First-principles data

Task: estimate the DFT-r2SCAN result for RbGe3NbO9 (P-6c2, #188).
Answer: gap slope with pressure 46.5 meV/GPa, calculated gap slope with log volume -3.14 eV, calculated least direct gap slope with log volume -3.86 eV and hydrostatic bulk modulus 67.5 GPa

Task: estimate the DFT-r2SCAN result for LiCuGeF6 (P-31c, #163).
Answer: electron density of states mass 0.59 m_e, effective density of conduction states at 300 K 1.1e+19 per cm³, distance to the next conduction band 1.58 eV, hole mass 14 m_e, hole density of states mass 32 m_e and effective density of valence states at 300 K 4.5e+21 per cm³